Simulation summary

CoPd8 (I4/mmm)
functional: PET-OMat-S (machine-learned potential)
shear modulus (Hill average): 51.04 GPa
Young's modulus (Hill average): 138.2 GPa
elastic constant C11: 246.9 GPa
elastic constant C12: 87.66 GPa
elastic constant C13: 139.3 GPa
elastic constant C33: 193.8 GPa

BaSr2Ca3As6 (R32)
functional: BEEF-vdW
shear modulus (Hill average): 24.19 GPa
Young's modulus (Hill average): 59.98 GPa
highest zone-centre vibration of the computed cell: 212.4 cm⁻¹
energy of mixing from BaCaAs2 and SrCaAs2 in the P-6m2 structure: 5.621 meV/atom
Poisson's ratio (Hill average): 0.240
longitudinal speed of sound in a polycrystal: 4.209 km/s

BaPtTe (P6_3/mmc)
functional: PET-OMAD-S (machine-learned potential)
shear modulus (Hill average): 27.40 GPa
Young's modulus (Hill average): 71.84 GPa
elastic constant C11: 129.8 GPa
elastic constant C12: 76.85 GPa
elastic constant C13: 34.60 GPa
elastic constant C33: 68.99 GPa

ordered RbNa0.5Li0.5S (P-4m2)
functional: SevenNet-l3i5 (machine-learned potential)
shear modulus (Hill average): 12.02 GPa
Young's modulus (Hill average): 30.75 GPa
elastic constant C11: 40.82 GPa
elastic constant C12: 11.84 GPa
elastic constant C13: 16.93 GPa
elastic constant C33: 36.15 GPa

ordered Ga0.75Al0.25P0.75Sb0.25 (R3m)
functional: GAM
shear modulus (Hill average): 45.78 GPa
Young's modulus (Hill average): 111.7 GPa
elastic constant C11: 133.3 GPa
elastic constant C12: 35.16 GPa
elastic constant C13: 28.16 GPa
elastic constant C33: 148.0 GPa

HfPt2 (I4/mmm)
functional: PET-MAD-S 1.6 (machine-learned potential)
shear modulus (Hill average): 50.42 GPa
Young's modulus (Hill average): 137.6 GPa
Poisson's ratio (Hill average): 0.364

Rb5AuI4 (I4/mmm)
functional: PET-MAD-S 1.6+D3(BJ) (machine-learned potential)
shear modulus (Hill average): 6.14 GPa
Young's modulus (Hill average): 15.57 GPa
elastic constant C11: 19.55 GPa
elastic constant C12: 12.94 GPa
elastic constant C13: 1.16 GPa
elastic constant C33: 31.16 GPa

K2ZrWO6 (Fm-3m)
functional: PBEsol
shear modulus (Hill average): 108.6 GPa
Young's modulus (Hill average): 271.0 GPa
elastic constant C11: 392.0 GPa
elastic constant C12: 73.17 GPa
elastic constant C44: 83.57 GPa